Task: estimate the transition-state theory on optB88-vdW//r²SCAN+rVV10 result for the reaction Mo(PhEt)2 → Mo(PhEt)* + PhEt (Mo(PhEt)2 = bis(ethylbenzene)molybdenum) on clean amorphous HfO2 (cell footprint 1.19 nm², gas pressure set to 10 Pa) (remark: r2SCAN+rVV10 missed its lab check on sticking probabilities; a higher saddle may lie on the way; a lower path may exist; an unconfirmed saddle; an upper limit; crowded by its periodic images; one patch of a glass that a learned potential made).
Answer: k_B T² d ln k/dT for the reaction from the adsorbed state at 250 °C 1.67 eV and log10(k/s⁻¹) from the adsorbed state at 250 °C -3.5